Computed values

Q: What does PBEsol, with HSE06's band energies give for chalcopyrite copper aluminum ditelluride?
A: The acoustic scattering fraction of the p-type resistivity ρ_ac/ρ (nearest 5%) is 5 %, the hole transport relaxation time τ_h is 97 fs, the c-axis hole mobility (tetragonal, trigonal or hexagonal crystal) is 380 cm² V⁻¹ s⁻¹, the hole mobility along the highest-mobility axis (full matrix elements) is 380 cm² V⁻¹ s⁻¹, the magnitude of the Seebeck coefficient at a hole concentration of 10¹⁸ cm⁻³ in that model is 390 μV K⁻¹ and the hole DOS effective mass from the HSE06 band structure is 0.51 mₑ.

Task: estimate the PBEsol, with HSE06's band energies result for calcium polonide [#225].
Answer: acoustic scattering fraction of the p-type resistivity ρ_ac/ρ (nearest 5%) 5 %, hole transport relaxation time τ_h 28 fs, magnitude of the Seebeck coefficient at a hole concentration of 10¹⁸ cm⁻³ in that model 370 μV K⁻¹, hole DOS effective mass from the HSE06 band structure 0.49 mₑ and p-type weighted mobility μ_p(m_d*/m_0)^(3/2) 47 cm² V⁻¹ s⁻¹

Q: What does PBEsol, with HSE06's band energies give for Zr₂N₂Se [#194]?
A: The acoustic scattering fraction of the p-type resistivity ρ_ac/ρ (nearest 5%) is 0.00 %, the hole transport relaxation time τ_h is 55 fs, the c-axis hole mobility (tetragonal, trigonal or hexagonal crystal) is 160 cm² V⁻¹ s⁻¹, the hole mobility along the highest-mobility axis (full matrix elements) is 180 cm² V⁻¹ s⁻¹, the magnitude of the Seebeck coefficient at a hole concentration of 10¹⁸ cm⁻³ in that model is 400 μV K⁻¹ and the hole DOS effective mass from the HSE06 band structure is 0.62 mₑ.

Task: estimate the PBEsol, with HSE06's band energies result for Rb3Au3P2 [R-3m].
Answer: acoustic scattering fraction of the p-type resistivity ρ_ac/ρ (nearest 5%) 5 %, hole transport relaxation time τ_h 5 fs, c-axis hole mobility (tetragonal, trigonal or hexagonal crystal) 12 cm² V⁻¹ s⁻¹, hole mobility along the highest-mobility axis (full matrix elements) 12 cm² V⁻¹ s⁻¹, magnitude of the Seebeck coefficient at a hole concentration of 10¹⁸ cm⁻³ in that model 560 μV K⁻¹ and hole DOS effective mass from the HSE06 band structure 2.22 mₑ

Task: estimate the PBEsol, with HSE06's band energies result for Cd₃BeSe₄ [#121] (carriers: holes).
Answer: acoustic scattering fraction of the p-type resistivity ρ_ac/ρ (nearest 5%) 5 % and hole DOS effective mass from the HSE06 band structure 0.62 mₑ

Task: estimate the PBEsol, with HSE06's band energies result for PbSnS3 [Pnma].
Answer: acoustic scattering fraction of the p-type resistivity ρ_ac/ρ (nearest 5%) 5 %, hole transport relaxation time τ_h 16 fs, hole mobility along the highest-mobility axis (full matrix elements) 64 cm² V⁻¹ s⁻¹, magnitude of the Seebeck coefficient at a hole concentration of 10¹⁸ cm⁻³ in that model 480 μV K⁻¹, hole DOS effective mass from the HSE06 band structure 1.30 mₑ and p-type weighted mobility μ_p(m_d*/m_0)^(3/2) 65 cm² V⁻¹ s⁻¹

Task: estimate the PBEsol, with HSE06's band energies result for ordered In₀.₅Al₀.₅P [#115].
Answer: acoustic scattering fraction of the p-type resistivity ρ_ac/ρ (nearest 5%) 15 %, hole transport relaxation time τ_h 66 fs, c-axis hole mobility (tetragonal, trigonal or hexagonal crystal) 220 cm² V⁻¹ s⁻¹, hole mobility along the highest-mobility axis (full matrix elements) 220 cm² V⁻¹ s⁻¹, magnitude of the Seebeck coefficient at a hole concentration of 10¹⁸ cm⁻³ in that model 420 μV K⁻¹ and hole DOS effective mass from the HSE06 band structure 0.59 mₑ